DFT results

DFT-r2SCAN gives MgTi4O8 in I-4m2 (remark: doubtful: the average over energy may be far from the value at the Fermi level itself, and can even change the other way) a mean density of states in a window of roughly ±0.4 eV centred on E_F of 0.357 states/eV per atom.
DFT-HSE06 gives ordered Zr0.75Ti0.25O2 in #65 a cell volume per atom of 12.1 Å3/atom.
DFT-r2SCAN predicts that a substitutional Al impurity at the Hg site (site 1 of 2) in Cd3Hg2MgS6 in #8 (sublattice concentration 1/6) has a substitutional energy of -1.59 eV.
DFT-HSE06 predicts that the (110) face of CuGeHf2 in #11 (9.0 Å thick film) has a work function of 4.83 eV.
DFT-r2SCAN predicts that a neutral Mg vacancy in MgTi2Pd4Zn in R-3m (32-atom cell) has a mean density of states in a window of roughly ±0.4 eV centred on E_F of 0.804 states/eV per atom.
BEEF-vdW gives Ti2Fe2Co7Au in Pm (far pair) (remark: doubtful) a mean density of states in a window of roughly ±0.4 eV centred on E_F of 1.200 states/eV per atom, a spin polarization P close to the Fermi level of -63.14 %, a total spin moment m_s of the cell of 27.61 μ_B and a highest spin moment of any atom of 2.842 μ_B.
DFT-HSE06 predicts that Al4N3P in Pm has an a of 5.286 Å, a b-axis lattice constant of 3.273 Å and a unit-cell edge length c of 5.749 Å.
DFT-HSE06 gives Al6AsN5 in #146 a calculated widest band gap in the vicinity of the Fermi level of 3.165 eV and a calculated energy separation between the highest filled and lowest empty states of 3.165 eV.
DFT-r2SCAN predicts that CuPdV3 in #107 has an a of 3.017 Å, a unit-cell edge length c of 14.48 Å, a theoretical density of 8.133 g/cc, a ⟨d_NN⟩ of 2.563 Å and a shortest nearest-neighbor distance of 2.539 Å.
DFT (LDA) predicts that a free-standing 2D crystal of ordered GaSe0.5S0.5 in #160 (number of layers: 3) (remark: doubtful) has an ionization potential (IP) of 5.29 eV.
PET-MAD-S 1.6 (machine-learned potential) gives Al5NP4 in #44 a G_VRH of 58.52 GPa, an aggregate Young's modulus Y (VRH) of 145.5 GPa, a max. Γ phonon freq. (computed cell) of 657.9 cm⁻¹, a ν (Hill average) of 0.243, an empirically estimated Vickers hardness of 8.836 GPa and a longitudinal sound velocity v_l (polycrystalline) of 8.301 km s⁻¹.
DFT-r2SCAN gives a substitutional Ge impurity at the Ti site in rock-salt CTi (sublattice concentration 1/16) an a of 4.330 Å, a mean dopant–neighbour distance over the 6 closest atoms of 2.165 Å and a volume change per atom of 0.145 %.
rev-vdW-DF2 gives a free-standing 2D crystal of Td-Te2W (number of layers: 2) a cleaving energy of 0.36 J m-2.
HSE12 gives a neutral Sb-on-As antisite (site 6 of 6) in Ga5Al2As6Sb in Cm (42-atom cell) a calculated widest band gap in the vicinity of the Fermi level of 0.992 eV and a calculated energy separation between the highest filled and lowest empty states of 0.992 eV.
DFT-HSE06 gives a substitutional Ag impurity at the Pt site in In3Pt2 in #164 (with 5.56% silver) a mean density of states in a window of roughly ±0.4 eV centred on E_F of 0.197 states/eV per atom.
BEEF-vdW predicts that Cu4Ni2Pd in #2 has a mean density of states in a window of roughly ±0.4 eV centred on E_F of 0.889 states/eV per atom.